Computed values

According to harmonic transition-state theory on optB88-vdW//rev-vdW-DF2, Al(CH3CH(CH2)CH3)F2* → Al(CH3CH(CH2)CH3)F* + F* on the Al/Ru-terminated RuAl(110) surface (remark: the same calculation in rev-vdW-DF2 missed its lab check on barriers) has a log₁₀ of the forward rate constant kf (s⁻¹) at 200 °C of 6.7, a log₁₀ of the forward rate constant kf (s⁻¹) at 300 °C of 7.9, a log₁₀ of the forward rate constant kf (s⁻¹) at 400 °C of 8.7 and a log10 of the reaction probability per incident gas molecule at 300 °C of 0.0.
At the r²SCAN on HSE06 geometries level, a Co atom occupying a Ti lattice site (Co_Ti) in anatase TiO2 (charge 0, spin 1/2, about C2v symmetry, nucleus: O with 1 Co at 1.92 Å and 2 Ti at 1.92 Å, 1.92 Å from the atom with the most spin) (remark: a lower, rearranged state exists; the sign means little, as η is near 1) shows a ¹⁷O quadrupole coupling constant of -3.99 MHz.
According to HSE06 ΔSCF on r²SCAN+rVV10 geometries, an O atom (in F4HO2W; bonded to O and W) of the adsorbed product of the step O-WF5* + H2O2 → O-WF4(OOH)* + HF (earlier: WF6 binds at O-H and loses F as HF) on low-cristobalite SiO2 (101) facet terminated by single silanols at 4.9/nm² (surface concentration Γ = 0.61 nm⁻²) (remark: not checked against measurements; the product may have lower forms; less sure, as electrons probably drifted into a level that the hole pulls down) has an O 1s XPS chemical shift vs. O bonded to both H and O in the free H2O2 molecule of -1.42 eV.
According to ωB97M-V//ωB97X-D3(BJ), gaseous V(tBu)Cl3 (name: (tert-butyl)trichlorovanadium) has a V(3d) character of the hole left by vertical ionisation of 76 %, a Cl(3p) character of the hole left by vertical ionisation of 20 % and a root-mean-square orbital radius r_rms of the electron removed by vertical ionization of 1.3 Å.
According to r²SCAN with HSE06 band edges, an Y atom occupying a Si lattice site (Y_Si) in alpha-Si3N4 (P31c, no. 159) (Wyckoff position 6c, coordinated by 4 N at an average distance of 1.74 Å) (remark: an unsure finite-size correction; the carriers may be the host's own; a charge may not be stable; less sure for a partly filled d or f shell; the host's gap may be too narrow; this method missed its lab check) has a transition level (-1/-3) above Ev of 5.82 eV and a transition level (-1/-3) below Ec of 0.31 eV.
At the PBE0-D3(BJ)//ωB97X-D3(BJ) level, the gas-phase dissociative ionization e⁻ + SbMe2(NEt2) → SbMe(NEt2) + CH3⁺ + 2 e⁻ (remark: not checked against measurements) shows an Eth (thermochemical, 0 K) of 12.35 eV.
At the dielectric-dependent range-separated hybrid r²SCAN level, freestanding 1T-SnS2 monolayer with one Al adatom (remark: depends on the cell's size; the adatom has sunk in, nearly as a split interstitial; the same atoms are lower as another defect; such values missed their lab check) shows an acceptor ionization energy (0/-1) of 3.00 eV, an acceptor level (0/-1) below Ec of 0.58 eV and a vacuum-aligned ε(0/-1) of -5.02 eV.
According to PBEsol ΔSCF on r²SCAN geometries, La on Zr's site next to Y on Zr's site in monoclinic ZrO2 (P21/c) (charge 0, atom: O with 2 Zr at 2.00 to 2.12 Å and 1 La at 2.23 Å, 2.2 Å from the defect) (remark: such values missed their lab check) has an O 1s XPS chemical shift vs. the equivalent site in the defect-free crystal of -0.26 eV and an O 1s BE shift referenced to the mean over O sites in the pristine host of -0.48 eV.
According to PBEsol ΔSCF on r²SCAN+rVV10 geometries, an S atom (bonded to Ta of the surface) of reacted SF4 (split into S (on Ta) and 4 × F (on Ta)) on distorted cubic TaN(100) without adsorbates (surface concentration Γ = 0.65 nm⁻²) (remark: not checked against measurements; the thin slab distorts; the surface is metastable, as it has a lower form; the slab is probably too thin, so it may be 0.4 eV off; other products may be lower) has an EB(S 2p3/2) + Φ(adsorbate-free surface) − EB(S 2p3/2 of S bonded to 4 F in gas-phase SF4) of -12.66 eV.
At the r²SCAN level, a Zn atom occupying a Ga lattice site (Zn_Ga) in GaP (q = -1) shows an avg. Bader charge (4 P sites, 2.3 Å from defect center) of -0.80 e and an avg. Bader charge (11 Ga sites, 3.8 Å from defect center) of 0.80 e.
At the rev-vdW-DF2 level, RhF6 adsorbed on Rh(111) precovered with 15.9 Zn per nm² (1.01 nm² cell) (remark: this method missed its lab check on clean surfaces; it may split as it lands) shows a chemisorption or physisorption energy (negative if bound) of -5.23 eV.
At the PBEsol on r²SCAN geometries level, the recoil ejection of I from the surface of H-terminated Si(100)-(2×1) (initially one H per dimer atom) with 5.1 H atoms per nm² replaced by I (I recoil perpendicular to and away from the surface, outermost site, 1 I–Si surface bond, cell area 1.18 nm², 0 K) (remark: the same calculation in r2SCAN missed its lab check on differences between elements' cohesive energies) shows an energy cost of removing a neutral iodine atom with all atomic positions fixed of 3.18 eV.
According to HSE06, oxygen vacancy near the interface of germanium (001) with GeO2 (0.6 Å into the amorphous GeO2 from interface 1, total charge 0, reaction: among the atoms of Ge-Ge + NH3, a step that breaks N-H and forms Ge-H) (remark: one path at one site in one model; a more direct path may be much lower; an end point may not be fully relaxed; not checked against measurements) has an apparent reaction barrier measured from the isolated neutral site and gaseous NH3 of 0.06 eV.
At the LAK on r²SCAN geometries level, InGaZnO4 (R3m) with Si on 4% of the Ga sites (4.9×10²⁰ cm⁻³) (crystal with Ga and Zn in separate layers, periodic array of neutral dopants, at the undoped r2SCAN lattice, no spin-orbit coupling) (remark: not checked against measurements) shows a height of the Fermi level above the conduction band bottom in the undoped crystal with the same free-electron density and a uniform neutralising background of 0.763 eV.
At the rev-vdW-DF2 level, the band of the skeletal bend at N bonded to two C and Hf (mixed with the skeletal bend at Hf bonded to three N and Si; torsion of CH3 bonded to N; 2 modes per cell) at the reacting site after the step Si-H* + Hf(NMe2)4 → Si-Hf(NMe2)3* + HNMe2 on hydrogen-terminated Si-face 4H-SiC(0001) surface (one H on each surface Si) (lateral cell size 1.0 nm²) (remark: not checked against measurements; the product may have lower forms; less sure, as it couples to atoms that were held) shows an infrared intensity per cell for polarization perpendicular to the surface of 0.0 km/mol.
According to RPBE on r²SCAN geometries, substitutional Li on the Ni site in amorphous Ni50Zr50 (site-averaged) (remark: the same calculation in r2SCAN missed its lab check; a learned potential made the glass; only 1 site gave a value; sites were chosen for an easy hop of the host's atom) has a vacancy-mechanism activation energy referenced to Ni self-diffusion, ΔEm − Eb with Eb positive for attraction of -0.29 eV.
According to binary-encounter-Bethe (BEB) theory on G0W0 levels//ωB97X-D3(BJ), gaseous ZrF4 (name: zirconium tetrafluoride) (remark: not checked against measurements) has a total electron impact ionisation cross-section at 500 eV of 5.11 Å² and a total electron impact ionisation cross-section at 1000 eV of 3.26 Å².
At the HSE06 level, a Ga-site vacancy close to the interface of SiO2 on the polar GaN faces (in GaN, 5.9 Å from interface 1 (GaN (0001), Ga face, against SiO2), 4 N neighbours) (remark: one site in one model; the defect moves or rebonds away from this site; not converged with the cell's size; an unsure charge correction; this method missed its lab check) shows an effective correlation energy U (negative for negative-U behavior), charge state +3 of 0.68 eV.
According to r²SCAN molecular dynamics, the recoil ejection of GaF from the surface of reconstructed amorphous InGaZnO4 with OH, plus 0.9 HF per nm² (single trajectory, 13.96 eV kick to the whole GaF group along the outward normal (4 Ga-O surface bonds, Ga 1.70 Å below the topmost atom), 1.16 nm² cell at 0 K, fragment taken as the kicked atoms with the ligands they carried, less any lost on the way) (remark: a learned potential made the glass) has a retarding force on the leaving fragment at 95.8 fs of 2.71 eV/Å, a retarding force on the leaving fragment at 122.51 fs of -0.10 eV/Å, a retarding force on the leaving fragment at 148.01 fs of -1.07 eV/Å, a retarding force on the leaving fragment at 170.51 fs of 1.20 eV/Å and a retarding force on the leaving fragment at 196.01 fs of -0.53 eV/Å.
At the ωB97X-D3(BJ) level, the reactant complex (RC) for the ligand-exchange reaction Si(OCH3)4 + AlCl3 → SiCl(OCH3)3 + Al(CH3O)Cl2 in the gas phase (calculated as a singlet) shows a ΔS(298 K, 1 bar) relative to separated reactants of -164.2 J/(mol K) and an overall charge on the first reactant's atoms by Hirshfeld (stockholder) partitioning of 0.30 e.
At the RPBE level, a Σ9 (221)/[1-10] symmetric tilt grain boundary in face-centred cubic Ir (laterally clamped tension normal to the boundary at 0 K, bicrystal with 76 sites, least width 5.4 Å, boundary spacing 13 Å, 450 eV energy cutoff, clean bicrystal length as gauge length, tension counted positive) (remark: not fully relaxed) shows a σnn(ε = 9.75%) of 16.8 GPa, a σnn(ε = 10.5%) of 17.3 GPa and a σnn(ε = 12%) of 18.7 GPa.
According to HSE06, an Ir dopant on a Bi site in Aurivillius-phase SrBi$_{2}$Ta$_{2}$O$_{9}$ (Cmc2$_{1}$) (remark: a further charge may be stable) has a lowest value of q among the stable charge states of -2 e.
At the DD-r²SCAN level, a Ti atom occupying an Y lattice site (Ti_Y) in cubic Y2O3 (yttrium site having 6 oxygen neighbours, mean distance 2.28 Å, excess of spin-up over spin-down worth 1 μB at charge +2 and 0 μB at charge +1, charge +1 relaxed to a metastable form) (remark: from an extrapolated curve; such values missed their lab check) shows a relaxation energy in charge state +2, from the equilibrium geometry of charge state +1 of 1.51 eV and a mean number of phonons emitted (Huang–Rhys factor) on relaxing in charge state +2 from the charge +1 geometry of 44.
According to PBEsol, HfO2 in the polar orthorhombic Pca2_1 structure with Ca replacing 3.12% of the cations and O vacancies on 1.56% (compensating) and 3.12% (uncompensated) of the O sites (stress-free, one Hf31CaO61 SQS, monodomain, 1 = long axis, 3 = polarization direction with fluorite as the nonpolar reference) (remark: not checked against measurements) has a second-order elastic constant C44 of 84 GPa, a second-order elastic constant C55 of 82 GPa and a second-order elastic constant C66 of 117 GPa.